W_Ga with an additional H near the a-SiO2/a-InGaZnO4 interface, model 2, 2.5 Å into the amorphous InGaZnO4 from interface 1 / DFT-HSE06 (remark: one site in one model; the passivant doesn't stay bonded at the defect; its depth differs with its charge) / total spin moment in charge state +2 0.00 Bohr magnetons
amorphous In-Ga-Zn oxide (In:Ga:Zn = 3:1:2), O atom (of a hydroxyl; neighbours In at 2.17 Å (which has 5 O), In at 2.29 Å (5 O), In at 2.38 Å (5 O); H at 0.972 Å; 0.97 Å from the defect) at an O vacancy holding two H (charge +2; as one H on metal and a hydroxyl; the missing O was bonded to 4 In; nearest metals In at 2.0 Å, In at 2.2 Å, In at 2.3 Å, In at 2.5 Å and Ga at 3.5 Å) / DFT-r2SCAN (remark: not checked against measurements; a learned potential made the glass; includes a lasting rearrangement of the glass; without the cell's charged background, about 0.2 eV higher per unit of positive charge; with the core hole its sign may differ) / O 1s XPS binding energy shift (initial-state approximation) referenced to the mean of all O sites in the defect-free film 1.55 eV / initial-state O 1s core-level binding energy shift relative to the same atom in the defect-free structure 0.94 eV
gas-phase dissociative ionization e⁻ + AlMe3(CO) → AlMe3⁺ + CO + 2 e⁻ / PBE0-D3(BJ)//ωB97X-D3(BJ) (remark: not checked against measurements) / thermodynamic threshold energy at 0 K 9.09 eV
alpha-quartz GeO2, Hf incorporated on the Ge sublattice, with the pure elements as reservoirs / DFT-HSE06 (remark: a hybrid suits this metal reservoir poorly; not checked against measurements) / midgap formation energy -4.56 eV / thermodynamically stable charge state at E_F = E_VBM + E_g/2 0.00 e / E_f(q = 0, E_F = E_VBM) -4.56 eV
β-Si3N4, Se incorporated on the N sublattice, in its lowest form at each charge / DFT-HSE06 (remark: a doubtful state; its two charges lie on unlike sites or axes; not checked against measurements) / (−1/−3) thermodynamic transition level above the valence band edge 4.54 eV / pressure coefficient of the energy separation from the VBM up to the (-1/-3) level -28 meV/GPa / pressure derivative of the (-1/-3) level depth below the conduction-band minimum 42 meV/GPa
bare Cu(111), reaction Hf(NEtMe)4 → Hf(NEtMe)3* + NEtMe* (Hf(NEtMe)4 = tetrakis(ethylmethylamido)hafnium) at a full inhibitor layer of pyridine (bound by pyridine → C5H4N* + ½ H2; 4.7 per nm²), less one molecule per cell,, 1.48 nm² cell, gas at 10 Pa / transition-state theory on rev-vdW-DF2//r2SCAN+rVV10 (remark: not checked against measurements; from a constrained structure, not a true saddle; with estimated vibrations) / decadic logarithm of the rate coefficient in s⁻¹ for reaction out of the adsorbed state at 250 °C -19.5
bixbyite In2O3, N incorporated on the O sublattice / DFT-r2SCAN (remark: the spin is unsure; this charge state isn't settled) / N local moment for q = +3 (PAW sphere) 0.85 Bohr magnetons / N local moment for q = +2 (PAW sphere) 0.44 Bohr magnetons / N local moment for q = 0 (PAW sphere) 0.52 Bohr magnetons
w-InN, F incorporated on the N sublattice, charge +2, no free-carrier scattering, 1e20 defects/cm³, 300 K, relaxation-time approximation / PBEsol (partly with r2SCAN force constants) + T-matrix and Boltzmann transport (remark: the same calculation in r2SCAN missed its lab check on dopants that give free carriers; the defect's scattering is probably a little low; the host's gap nearly or wholly closes in this functional) / phonon frequency at 50% thermal conductivity accumulation 1.5 THz / MFP below which phonons contribute 50% of the lattice thermal conductivity 470 nm